Formula & Case & Functional & Remark & Result \\
\hline
gaseous NbPhF3 & name: trifluoro(phenyl)niobium & ωB97M-V//ωB97X-D3(BJ) & not checked against measurements; a ground state's spin is unsure & adiabatic electron affinity EA_ad 1.37 eV \\
Hf on W's site in amorphous W2C & mean over sites & PBEsol on r2SCAN geometries & not checked against measurements; a learned potential made the glass & substitutional formation energy referenced to bulk Hf and bulk W -1.15 eV \\
NH$_{4}$⁺-assisted cleavage by F⁻ of the Si–Ge bond in a SiH$_{2}$(GeH$_{3}$)-GeH$_{3}$ cluster representing SiGe in water & 3 extra explicit H2O, [preassociated etchant] = 1 M, associative mechanism & PBE0-D3(BJ)/SMD//B3LYP-D4 & this method missed its lab check; no saddle was found, so a constrained structure stands in for it & G(TS3, Si-O forming) − G(separated reactants) at 25 °C 86.8 kJ/mol \\
gaseous Sn(hmds)2 & name: bis(bis(trimethylsilyl)amido)tin & G0W0@ωB97X-D3(BJ)//ωB97X-D3(BJ) & not checked against measurements & binding energy of the occupied level numbered 8 from the HOMO, degenerate sets counted once 11.3 eV; binding energy of the occupied level numbered 9 from the HOMO, degenerate sets counted once 11.6 eV; binding energy of the occupied level numbered 10 from the HOMO, degenerate sets counted once 12.0 eV; binding energy of the occupied level numbered 11 from the HOMO, degenerate sets counted once 13.3 eV; binding energy of the occupied level numbered 12 from the HOMO, degenerate sets counted once 13.5 eV; binding energy of the occupied level numbered 13 from the HOMO, degenerate sets counted once 14.0 eV \\
complex formation in water (C$_{2}$H$_{6}$O$_{2}$ + [TiO(OH)$_{4}$]²⁻ → [TiO(C$_{2}$H$_{4}$O$_{2}$)(OH)$_{2}$]²⁻ + 2 H$_{2}$O) & ligand, in any protonation state: ethylene glycol & PBE0-D3(BJ)/SMD//B3LYP-D4 with no outer waters & not checked against measurements, and ωB97M-V/SMD's mean absolute error on binding constants is 9.3 log units & log10 equilibrium constant (25 °C) 2.8 \\
Ga_Si defect near the interface between amorphous SiO$_{2}$ and the amorphous InGaZnO$_{4}$ beneath it & 1.8 Å from interface 2 in a-SiO$_{2}$, coordinated by 4 O & HISS & one site in one model; involves a charge at which the stack's own anions bond to each other; not converged with the cell's size; the same calculation in HSE06 missed its lab check & effective correlation energy U for defect charge q = 0 -0.17 eV \\
bare GaAs(110) & reaction PH3(g) → PH2* + H* (dissociative adsorption; PH2 goes to the Ga atom and H to the N atom) at two bonded surface atoms (bare Ga and bare N), surface cell area 1.35 nm² & RPBE//r2SCAN+rVV10 & not checked against measurements & adsorption energy before reaction (negative if bound) -0.22 eV; E(product) − E(separated reactants) -1.06 eV; energy of reaction from isolated reactants to product, at the best site identified -1.32 eV \\
Ga dangling bond with three N back-bonds where Ge replaces the Ga, near the SiO$_{2}$/Al$_{0.25}$Ga$_{0.75}$N interface on the polar faces & depth 0.5 Å in Al$_{0.25}$Ga$_{0.75}$N from interface 1 between metal-polar (0001) Al$_{0.25}$Ga$_{0.75}$N and SiO$_{2}$ & HISS & one site in one model; includes a wider rearrangement of the stack; the same calculation in HSE06 missed its lab check & energy of the +1/0 transition level relative to the valence-band edge of Al$_{0.25}$Ga$_{0.75}$N 2.47 eV \\
MgZnO2 (Pmc21) with Ga on 12.5% of the Mg sites (2.6×10²¹ cm⁻³) & ordered alloy, periodic array of neutral dopants, at the undoped r2SCAN lattice, no spin-orbit coupling & TASK on r2SCAN geometries & the same calculation in HSE06 missed its lab check & rigid-band optical effective mass of the undoped host along the a axis at the same electron density 0.585 mₑ; b-axis optical effective mass of the pure host with the Fermi level rigidly shifted to give the same electron density 0.621 mₑ; optical effective mass along the c axis (undoped host, rigid bands, same electron concentration) 0.593 mₑ \\
gaseous GaMe(NHtBu) & name: (tert-butylamido)(methyl)gallium & binary-encounter-Bethe (BEB) theory on G0W0 levels//ωB97X-D3(BJ) & not checked against measurements & total electron-impact ionization cross section at 50 eV 20.2 Å²; total electron-impact ionization cross section at 70 eV 21.2 Å²; total electron-impact ionization cross section at 100 eV 20.5 Å²; total electron-impact ionization cross section at 200 eV 16.4 Å²; total electron-impact ionization cross section at 500 eV 9.79 Å²; total electron-impact ionization cross section at 1000 eV 6.02 Å² \\
c-boron nitride & Mn$_{\mathrm{B}}$ defect, charge +1, spin 1/2, about D2d symmetry, nucleus: Mn with 4 N at 1.75 Å, part of the defect and with the most spin & hybrid DFT (HSE06) & - & net unpaired spin inside the atomic Voronoi polyhedron 1.042 electrons; s-orbital spin population in the atom's PAW sphere 0.010 electrons; integrated p spin density inside the atomic PAW sphere -0.007 electrons; integrated d spin density inside the atomic PAW sphere 1.041 electrons \\
O-covered buckled-dimer Si$_{0.5}$Ge$_{0.5}$(100)-p(2×2) (13.1 O per nm², starting from the bare surface) & removal of one surface atom as GeO(g), surface unit cell of 1.23 nm² & rev-vdW-DF2//r2SCAN+rVV10 & not checked against measurements; a rebuilt layer, which a real surface needn't reach; an upper bound; one random arrangement of the alloy & removal energy of the most easily removed site found, with surface species providing any ligands 4.79 eV \\